compound & system & method & normal stress under 18% tensile strain [GPa] & normal stress under 21% tensile strain [GPa] \\
\hline
Au substituting for Cu at the Σ5 (210)[001] symmetric tilt grain boundary in fcc Cu & one Au atom per 0.14 nm² of boundary, pulled along its normal at 0 K with the lateral lattice held, 30-site bicrystal 3.6 Å across at its narrowest with boundaries 12 Å apart, strain counted from the clean bicrystal's length, tension positive & RPBE & 13.9 & 14.6 \\